| Compound | Space group | Functional | Result |
|---|---|---|---|
| triclinic CsNaBe2Cl6 | P1 | r²SCAN+rVV10 | volume 25.3 Å³/atom |
| tetragonal GaAlAs2 | P-4m2 | r²SCAN+rVV10 | minimum optical phonon frequency at q = 0 75 cm^-1; frequency of the highest optical mode at the Γ point (LO–TO splitting included) 398 cm^-1 |